crystal & symmetry & case & lab value & functional & result \\
\hline
anatase titania & - & (110) face, 8.0 Å thick layer & TiO2 (anatase, I41/amd): mean surface energy 0.74 J/m² (anhydrous surface) & PET-MAD-S 1.6 (machine-learned potential) & surface energy γ 1.3 J m-2 \\
tetragonal LaB$_5$C & P4mm & neutral C vacancy (VC), simulation box of 56 atoms & - & DFT (PBE) & average outward breathing displacement of the defect's nearest neighbours -0.004 angstrom; maximum host-atom displacement 0.167 angstrom \\